{"compound": "rock salt silver bromide", "space_group": "#225", "method": "B3LYP", "calculated minimum direct band gap [eV]": 3.73, "measured": "AgBr (phase not stated): smallest direct gap 4.44 eV (4.2 K, exciton peak plus binding energy, optical absorption)"}
{"compound": "Heusler Rh2MnSn", "space_group": "Fm-3m", "method": "B3LYP", "magnetization M [μB/atom]": 1.28, "measured": "saturation moment per atom 0.775 μB (L2_1)"}